Simulation summary

Nd-doped anatase TiO2 with 2 Nd substituting for Ti and 1 oxygen vacancy per 16 formula units (lowest arrangement found, stress-free, space group P1) was studied in r2SCAN+rVV10 (remark: not checked against measurements), where its average distance from Nd to its bonded neighbors equals 2.315 Å, its length of the shortest bond to any neodymium atom equals 2.180 Å, its Nd-site ECoN equals 5.7, its largest deviation of Nd from its ideal lattice site equals 0.15 Å, its average distance from Ti to its bonded neighbors equals 1.927 Å and its length of the shortest bond to any titanium atom equals 1.741 Å.

Within r2SCAN+rVV10, 4H hexagonal NdLuO3 (stress-free, space group P1) (remark: not checked against measurements; the 4H hexagonal cell is probably only metastable; the 4H hexagonal cell is partly reconstructed; the 4H hexagonal cell's phonons weren't tested) is found to have an average distance from Nd to its bonded neighbors of 2.369 Å, a Nd-site ECoN of 5.5, an average distance from Lu to its bonded neighbors of 2.198 Å and a Lu-site ECoN of 5.6.